Computed values

We ran RPBE on Pd5Ag2Au5 (P-4m2) (compare: elements) and found that its V0 (RPBE) is 17.27 A^3/atom and its ΔEf (RPBE) is -0.102 eV per atom.